Calculated properties

cubic trinickel silicide [Pm3̄m], Re dissolved, chemical potentials bounded by the elemental phases or spontaneous vacancy formation, competing compounds not considered
functional: RPBE on r2SCAN geometries
remark: the same calculation in r2SCAN missed its lab check
equilibrium activation energy of diffusion by Ni vacancies, from its most stable site (Ni-rich): 3.31 eV
equilibrium activation energy of diffusion by Ni vacancies, from its most stable site (Si-rich): 1.74 eV

orthorhombic dinickel silicide [Pnma], Li dissolved, chemical potentials bounded by the elemental phases or spontaneous vacancy formation, competing compounds not considered
functional: PBEsol on r2SCAN geometries
remark: the same calculation in r2SCAN missed its lab check
equilibrium activation energy of diffusion by Ni vacancies, from its most stable site (Ni-rich): 3.74 eV
equilibrium activation energy of diffusion by Ni vacancies, from its most stable site (Si-rich): 1.64 eV